Compound	Symmetry	Method	Remark	B0 [GPa]
HfY2N3	I4/mmm	PET-OMAD-S (machine-learned potential)	-	203
Ga3Tl6Zr2Hf	Fmmm	PET-MAD-S 1.6 (machine-learned potential)	-	74
RuCaC	P4/nmm	HSE06	doubtful	64
BiSc2SbSe6	Cm	SevenNet-0+D3(BJ) (machine-learned potential)	-	40